Computed values

AlCo3Y2 (R-3m, #166) by PBEsol+DMFT => largest lasting moment of a d shell in the paramagnet 0.252 μB, largest instantaneous moment of a d shell 1.444 μB, mass enhancement of the quasiparticles 1.452
Hg3S2Se (Cmc21, #36) by DFT (PBEsol) (remark: without LO-TO splitting) => highest zone-center phonon 275 cm-1